According to r2SCAN+U, Ti₂O₃ (Pbca) has a density of 4.47 g cm⁻³ and a decomposition energy (negative if stable) of 23 meV/atom. Measurements on Ti2O3 (trigonal, R-3c) find a density of 4.6 g/cm³.
According to r2SCAN+rVV10, CsGeTe₂ (011) (P2₁/c) has an ionization energy of 3.56 eV.
According to r2SCAN+rVV10, Ca₃SnTe₄ (R-3m) has a bulk modulus of 43 GPa.
At the r2SCAN+rVV10 level, BeSiS3 (I-42d) shows a ΔH_f of -0.91 eV per atom.
At the r2SCAN level, ScSbS₃ (01-15) (R3c) shows a surface energy γ of 0.42 J m⁻².
According to HSEsol, Sn₁₇Ge₂ (P1) has a net magnetic moment μ of 0.00 μ_B/atom.
At the r2SCAN+rVV10 level, BiMgCdAlTe₂ (P6₃mc) shows a net magnetic moment μ of 0.00 μ_B/atom.
At the r2SCAN+rVV10 level, EuBe₈As₂P₄ (Immm) (remark: the magnetic order is undecided) shows a net magnetic moment μ of 0.47 μ_B/atom.
According to r2SCAN, LaTh2H6 (I4/mmm) has a mean atomic volume of 14.1 Å³/atom.
At the r2SCAN+rVV10 level, Bi₄MnS₇ (P-3m1) shows a density of 6.26 g cm⁻³, a decomposition energy (negative if stable) of 45 meV/atom and a cohesive energy per atom of 3.45 eV per atom.
At the r2SCAN level, LaMg₁₂ (001) (I4/mmm) shows a surface energy γ of 0.81 J m⁻².
At the HSE06 level, Cs₂Al₂GeTeO₉ (P2₁/m) shows a high-frequency dielectric constant ε_∞ of 2.87, a lowest Γ-point optical vibrational wavenumber of 55 cm-1 and a highest Γ-point phonon frequency including LO–TO splitting of 961 cm-1.